Computed values

With GGA-PBEsol, we obtain for YIn$_{4}$As$_{5}$ (space group #119) a DOS within ~0.2 eV of E$_{F}$ of 0.044 states/eV per atom, a c$_{11}$ of 88.09 GPa, a c$_{12}$ of 28.64 GPa, a c$_{13}$ of 44.90 GPa, a c$_{33}$ of 76.37 GPa and a c$_{44}$ of -4.95 GPa.
Calculations on Cd$_{2}$GeSe$_{4}$ (space group #121) ((001) in-plane biaxial strain of +2.4%) with DFT-LDA yield an energy difference ΔE with respect to the unstrained lattice of 2.284 meV atom⁻¹ and a mean in-plane stress (negative in compression) of 0.619 GPa.
With DFT-LDA, we obtain for Ba$_{3}$SnTe$_{4}$ (space group #221) (remark: doubtful) a direction-averaged optical dielectric constant of 10.26 and a directionally averaged long-wavelength refractive index of 3.204.
With GGA-PBEsol, we obtain for ordered Ba$_{0.5}$Ca$_{0.5}$S (space group #194) a computed E$_{gap}$ of 1.9 eV.
With r2SCAN meta-GGA, we obtain for Cs$_{2}$ZrCl$_{6}$ (space group #164) a static dielectric constant of 7.
With r2SCAN meta-GGA, we obtain for PtPd (space group #194) a phonon resistivity ρ$_{ph}$ perpendicular to c at T = 300 K of 14.03 micro-ohm cm, a c-axis resistivity due to electron-phonon scattering at 300 K of 27.87 micro-ohm cm, a λ of 0.550 and a conduction-electron mean free path at 300 K of 3.894 nm.
With GGA-PBEsol, we obtain for ZrPtGe (space group #11) a formation enthalpy of -0.6 eV per atom.
Calculations on 10H-SiC (space group P3m1) (-1% uniaxial strain along [0001]) with DFT-LDA yield an energy difference ΔE with respect to the unstrained lattice of 1.798 meV atom⁻¹ and a σ$_{uniaxial}$ (tensile > 0) of -5.586 GPa.